{"formula": "SiSn", "sg": "No. 38", "xc": "GFN1-xTB (tight binding)", "remark": "doubtful: it relaxed to a cell whose proportions differ from the given one's by over 8%", "volume [Å³ per atom]": 18.9}
{"formula": "MoW", "sg": "No. 65", "case": "-3% biaxial strain in the (001) plane", "xc": "DFT-PBE", "volume [Å³ per atom]": 15.4}
{"formula": "Zr2SrBaO6", "sg": "No. 123", "case": "at 4.5 GPa", "xc": "PET-OMat-S+D3(BJ) (machine-learned potential)", "volume [Å³ per atom]": 14.2}
{"formula": "AlGaYN3", "sg": "No. 44", "xc": "PET-OMat-S (machine-learned potential)", "volume [Å³ per atom]": 11.2}